Calculated properties

With r2SCAN, we obtain for K3RbLi4Te4 (I4mm) a ΘD (elastic) of 201.5 K.
Calculations on a neutral O_i center in Rh8Ir (I4/mmm) (supercell of 27 atoms) with r2SCAN yield a DOS within ~0.4 eV of EF of 1.212 states/eV per atom.
Calculations on a neutral V_La center in Al7Ag2La2Sr (C2/m) (36-atom supercell, referenced to the pure elements) with PBEsol yield an energy of formation of 2.76 eV.
Calculations on Si substituting for Ge in Fe2AlGe (Fm-3m) (1 in 8) with r2SCAN (remark: doubtful) yield a total spin magnetic moment of the cell of 2.347 μB.
Calculations on a neutral Zn_Ca center in Zn6Ca2Si3 (P31m) (supercell of 33 atoms) with PBEsol (remark: doubtful: the cell's symmetry or starting geometry may have kept it from a lower structure) yield a DOS within ~0.4 eV of EF of 0.266 states/eV per atom.
With HSE06, we obtain for a neutral V_Se center (site 2 of 2) in Cd7S4Se2Te (R3m) (supercell of 42 atoms) an average nearest-neighbor outward relaxation at the defect site of -0.327 Å and a maximum host-atom displacement of 0.660 Å.
With r2SCAN, we obtain for a neutral Ni_Co center (site 2 of 2) in AlNiCo2 (I-4m2) (32-atom supercell, referenced to the pure elements) (remark: doubtful: it includes the strain energy of another functional's geometry) an energy of formation of -0.18 eV.
Calculations on the (11-20) surface of WTi2SiC4 (P3m1) (4.8 Å film) with r2SCAN yield a mean distance to the closest neighbouring atom of 1.915 Å, a film thickness t from the outermost nuclear positions of 3.310 Å and a closest atom–atom distance of 1.796 Å.
Calculations on As2SSe2 (C2/m) with HSE06+D3 yield a calculated largest eigenvalue gap in the neighborhood of the Fermi level of 1.134 eV and a calculated energy gap between occupied and unoccupied states of 1.134 eV. When As2SSe2 (amorphous) is measured, the optical gap is 1.94 eV.
Calculations on ScTiPd2 (P4/mmm) with PBEsol yield an elastic constant C44 of 45.96 GPa.
Calculations on ZnMg2S2Se (100) (Cmc2_1) (t_film = 11.9 Å) with r2SCAN+D4 yield an EA of 2.75 eV.
With PBEsol, we obtain for a Zn_Ga center (site 3 of 3) in Ga5InAs6 (P-4m2) (site fraction 1/20) a ΔE_sub of 0.58 eV.
Calculations on SnAu5Y6 (010) (Cmmm) (t_film = 7.6 Å) with r2SCAN yield a DOS within ~0.2 eV of EF of 0.684 states/eV per atom.
With MS0, we obtain for Ir3Hf2Mg (P4/mmm) (remark: doubtful) a DOS within ~0.2 eV of EF of 0.419 states/eV per atom.
With PBEsol, we obtain for a sheet of ZnPSeS2 an ionisation energy of 5.77 eV.
Calculations on Sn2Se3Te (Pm) with HSE06+D3(BJ) yield a calculated largest eigenvalue gap in the neighborhood of the Fermi level of 0.419 eV and a calculated energy gap between occupied and unoccupied states of 0.419 eV.